According to optB88-vdW, tetragonal Zr5In2Sn in I4/mmm has a density of states N(E) averaged over approximately EF ± 0.2 eV of 0.885 states/eV per atom.
According to rSCAN, Ba2BiSb3O8 in Cm (remark: doubtful: it includes the strain energy of another functional's geometry) has an E_f of -2.0 eV/atom.
At the SevenNet-l3i5 (machine-learned potential) level, monoclinic CuV3O8 in C2/m (-1% biaxial strain in the (010) plane) shows a strain energy Es of 0.531 meV atom⁻¹ and a mean in-plane stress σ∥ (positive = tensile) of -0.695 GPa.
At the HSE06+D3 level, triclinic C28H18P6 in P-1 shows a calculated Eg (direct) of 1.915 eV.
According to DFT-LDA, cubic ordered Hf0.5Zr0.5Mn2 in F-43m (spins up-up-down-down) has a net magnetic moment μ of 0.0 μB per atom.
According to optB88-vdW, rhombohedral ordered GeS0.5Te0.5 in R3m has a mean atomic volume of 26 Å3/atom.
At the DD-RSH-CAM+SOC level, Ca2ZrO2Se2 in I4/mmm shows a calculated Eg (direct) of 3.297 eV.
According to vdW-DF2, monoclinic SrClI in C2/m has a conduction-band effective mass of 0.33 m_e.